Calculations on S substituting for O (4-fold site) in LaLuO3 (space group Pnma) (1 in 24) with HSE yield a calculated largest energy gap near the Fermi level of 5.712 eV and a calculated E<sub>LUMO</sub> − E<sub>HOMO</sub> of 5.712 eV. As measured, undoped LaLuO3 (perovskite, Pnma) has an optical gap of 5.6 eV. With DD-r2SCANH, we obtain for Y substituting for Sc in Sc3IrO6 (space group R-3) (1 in 12) a calculated largest energy gap near the Fermi level of 4.412 eV and a calculated E<sub>LUMO</sub> − E<sub>HOMO</sub> of 4.412 eV.